Computed values

| Crystal | Case | Theory | Remark | Clamped static relative permittivity perpendicular to the c axis | Clamped static relative permittivity along the c axis |
|---|---|---|---|---|---|
| wurtzite-structure AlN containing 16.7 at.% calcium and 16.7 at.% silicon relative to total cations | relaxed lattice parameters and positions (zero stress), one Al32Ca8Si8N48 SQS, no configurational averaging | DFT (PBEsol) | - | 9.70 | 11.51 |
| wurtzite AlN with Zn on 8.33% of the cation sites and Si on 8.33% of the cation sites | stress-free, one quasi-random Al40Zn4Si4N48 cell | r2SCAN+rVV10 | - | 8.13 | 9.54 |
| wz-AlN:Y (16.7 at.% of cations) with Y in unbroken [0001] columns | no applied stress or strain, modeled with an Al40Y8N48 cell | r2SCAN+rVV10 | - | 9.28 | 11.01 |
| wurtzite-structure AlN containing 8.33 at.% magnesium and 8.33 at.% silicon relative to total cations | (0001) film, biaxial strain ε = -2%, one quasi-random cation arrangement in an Al40Mg4Si4N48 cell | DFT (PBEsol) | not checked against measurements | 8.16 | 9.61 |
| Lu-substituted wurtzite AlN (33.3% cation-site substitution) | (0001) film, biaxial strain ε = 0%, one quasi-random cation arrangement in an Al32Lu16N48 cell | DFT (r2SCAN) | not checked against measurements | 9.31 | 12.15 |
| La-substituted wurtzite GaN (16.7% cation-site substitution) | relaxed lattice parameters and positions (zero stress), one Ga40La8N48 SQS, no configurational averaging | hybrid DFT (HSE06) | not checked against measurements | 12.09 | 13.94 |
| wurtzite-structure Al0.75Sc0.25N containing 2.08 at.% zinc and 2.08 at.% silicon relative to total cations | relaxed lattice parameters and positions (zero stress), one Al34Sc12SiZnN48 SQS, no configurational averaging | r2SCAN+rVV10 | - | 9.14 | 11.96 |
| Gd-substituted wurtzite AlN (8.33% cation-site substitution) | relaxed lattice parameters and positions (zero stress), one Al44Gd4N48 SQS, no configurational averaging | r2SCAN+rVV10 | - | 8.57 | 10.30 |